Computed values

HSE06 hybrid DFT predicts that Cs₂PdI₂Cl₄(100) (I4/mmm) (t_film = 4.0 Å) has a calculated band-gap energy of 2.32 eV.

HSE06 hybrid DFT predicts that a selenium-on-chlorine substitution in BaH₂O₇Cl₂ (C2/c) (1 out of 4) has a cell length a of 12.79 angstrom, a unit-cell parameter b of 8.047 angstrom, a unit-cell parameter c of 9.000 angstrom, an average bond length at the dopant site (3 nearest neighbors) of 1.646 angstrom and a volumetric strain based on volume per atom of 1.959 %.

r2SCAN meta-GGA predicts that Cs₂BaCd₂Te₄(010) (C2/m) (t_film = 9.4 Å) has a CBM depth below vacuum of 2.46 eV.

HISS predicts that ZrMnGe₂(101) (P4/nmm) (t_film = 10.4 Å) has a workfunction of 4.79 eV.

r2SCAN meta-GGA gives As substituting for Si (next to 1 C) in Si3C (P-3m1) (4.17% As) an electronic DOS in a window of about ±0.4 eV centered on the Fermi energy of 0.176 states/eV per atom.

r2SCAN meta-GGA predicts that Nb substituting for Al in NiAs-type AlP (P63/mmc) (1 in 24) has an electronic DOS in a window of about ±0.4 eV centered on the Fermi energy of 0.203 states/eV per atom.

DFT-LDA gives TcP₃(010) (Pnma) (t_film = 6.1 Å) (remark: doubtful: it includes the strain energy of another functional's geometry) an E_surf of 1.91 J/m^2.

HSE06 hybrid DFT gives an indium-on-gallium substitution (site 3 of 3) in Ga₃AlAs₂Sb₂ (Pm) (1 out of 12) (remark: doubtful: it includes the strain energy of another functional's geometry) a substitution energy of 0.45 eV.